pyridine adsorbed on α-cristobalite SiO2(101) with 4.9 Si-H per nm² (non-dissociative adsorption, θ = 0.61 nm⁻²) was studied in r2SCAN+rVV10, where its deformation energy of the surface equals 0.01 eV, its deformation energy of the adsorbate equals 0.00 eV, its interaction energy of the deformed adsorbate and surface equals -0.36 eV and its nonlocal dispersion term of the adsorption energy equals -0.22 eV.